DFT results

Task: estimate the r²SCAN+rVV10 result for Ge:ZrO2 in the antipolar Pbca phase, 6.25 cation% Ge (-2% biaxial strain relative to the polar phase's (001) plane, lowest-energy orientation for this phase, one Zr30Ge2O64 SQS cell).
Answer: mean q_B(Ge) 2.51 e, mean q_B(Zr) 2.69 e and mean q_B(O) -1.34 e

Q: What does r²SCAN ΔSCF on r²SCAN+rVV10 geometries give for a C atom (in C8H13Pt; bonded to H, 2 C and Pt; one of 2 alike) of the adsorbed product of the step Pt(MeCp)Me3 → Pt(MeCp)Me2* + Me* on adsorbate-free Ir (111) facet (surface coverage 0.98 nm⁻²) (remark: not checked against measurements; the product may have lower forms)?
A: The core-level C 1s binding-energy shift (relative to C bonded to H, 2 C and Pt in gaseous Pt(MeCp)Me3, 1.43, 1.43 and 2.33 Å from its heavy neighbours, after adding the adsorbate-free surface's work function) is -0.33 eV, the initial-state part of the C 1s shift (relative to C bonded to H, 2 C and Pt in gaseous Pt(MeCp)Me3, 1.43, 1.43 and 2.33 Å from its heavy neighbours, after adding the adsorbate-free surface's work function) is 1.79 eV and the final-state (screening) part of the C 1s shift (relative to C bonded to H, 2 C and Pt in gaseous Pt(MeCp)Me3, 1.43, 1.43 and 2.33 Å from its heavy neighbours, after adding the adsorbate-free surface's work function) is -2.12 eV.

Q: What does harmonic transition-state theory on rev-vdW-DF2 give for the reaction Mo(NH2)I2* → Mo(NH)I2* + H* on Mo/N-terminated β-Mo2N(001) (remark: this method missed its lab check on barriers; the program warned about an electronic state)?
A: The log10 k_f(200 °C) in s⁻¹ is 1.0, the log10 k_f(300 °C) in s⁻¹ is 3.2, the log10 k_f(400 °C) in s⁻¹ is 4.8 and the lg(k_rev/s⁻¹) at 300 °C, site-normalised, unit coverages is 1.2.

Task: estimate the transition-state theory on ωB97M-V//r²SCAN+rVV10 result for the reaction O-H* + WF6 → O-WF5* + HF on amorphous Al2O3 surface bearing 7.2 OH groups per nm² (1.11 nm² periodic slab, gas held at 10 Pa) (remark: r2SCAN+rVV10 missed its lab check on sticking probabilities; a higher saddle may lie on the way; includes a surface proton's move; one patch of a glass that a learned potential made; other bonds change too; the slab has a lower form).
Answer: Arrhenius activation energy of the surface reaction starting from the adsorbed state at 250 °C 1.31 eV and log10 k_fwd (k_fwd in s⁻¹, adsorbed reactant) at 250 °C 1.3

Q: What does rev-vdW-DF2 give for SiBrCH3 adsorbed on Si-terminated NbSi2(10-12)?
A: The net adsorbate charge (Bader partitioning of the electron density) is -0.13 e, the adsorption-induced work function change at a coverage of one adsorbate per 1.53 nm² is -0.33 eV and the upper end of the adsorbate's harmonic vibrational spectrum is 3030 1/cm.

Q: What does r2SCAN give for the (301)[010] symmetric tilt grain boundary in rutile TiO2 (remark: not checked against measurements; may depend on the cell's size)?
A: The grain boundary energy per unit area is 0.169 J/m^2 and the interfacial excess volume per unit area is 0.14 angstrom.

Task: estimate the rev-vdW-DF2 result for gaseous Mo(C4H6)(C5H5)(allyl) (C4H6 has SMILES C=CC=C) (from the crystal with space group P21/c, 4 formula units per primitive cell).
Answer: dipole moment magnitude 1.09 D and d_avg(Mo–C) 2.305 angstrom

Q: What does r2SCAN give for an O atom (bonded to 3 Ga; 3.27 Å from the defect) at an O vacancy holding two H (charge 0; as two H on metals; the missing O was bonded to 4 Ga; nearest metals Ga at 1.8 Å, Ga at 2.1 Å, Ga at 2.2 Å, Ga at 2.3 Å and Ga at 3.2 Å) in amorphous Ga2O3 (remark: not checked against measurements; a learned potential made the glass; with the core hole its sign may differ)?
A: The O 1s binding energy shift in the initial-state approximation, relative to the O mean in the pristine film is -0.01 eV and the initial-state O 1s core-level binding energy shift relative to the same atom in the defect-free structure is -0.15 eV.

Task: estimate the PBEsol result for rock-salt TiC in Fm-3m (remark: not checked against measurements).
Answer: Fermi surface area (both spin channels included) 13.1 Å⁻², average carrier speed at the Fermi level 6.21 ×10⁵ m/s and density of states at the Fermi level 0.144 states/(eV atom)

Q: What does RPBE ΔSCF on r²SCAN+rVV10 geometries give for a surface Ru atom (bonded to 9 Ru, and to 2 N of the adsorbate; level with the adsorbate-free surface's top heavy atom) beside intact adsorbed N2O on adsorbate-free Ru (0001) facet (surface coverage 0.99 nm⁻²) (remark: at best metastable, as a reacted form is lower)?
A: The ruthenium 3d5/2 electron binding energy below the Fermi level after calibration against a single experimental peak is 279.89 eV and the Ru 3d5/2 CLS relative to the substrate component is -0.10 eV.

Q: What does transition-state theory on RPBE with r²SCAN+rVV10's prefactor give for a single Cu adatom at a B step (with a triangular microfacet), with Sn in every second site of its edge, of Cu(111) (remark: the same calculation in r2SCAN+rVV10 missed its lab check on barriers; the adatom is metastable, as it's lower once it enters or rearranges the surface; the added element's arrangement is assumed; the prefactor is assumed, and may be tenfold off)?
A: The k_ex,down per path (T = 25 °C) is 6.6e+10 s⁻¹.

Q: What does r2SCAN give for an O atom (bonded to 2 In and 1 Ga; 3.10 Å from the defect) at an O vacancy (charge 0; the missing O was bonded to 1 In, 1 Ga and 2 Zn; nearest metals Zn at 1.7 Å, Zn at 1.7 Å, Ga at 1.7 Å, In at 2.4 Å and In at 3.4 Å) in amorphous InGaZnO4 generated with a cooling rate of 270 K/ps (remark: not checked against measurements; a learned potential made the glass; includes a lasting rearrangement of the glass; with the core hole its sign may differ)?
A: The O 1s binding energy shift in the initial-state approximation, relative to the O mean in the pristine film is -0.22 eV and the initial-state O 1s core-level binding energy shift relative to the same atom in the defect-free structure is -0.19 eV.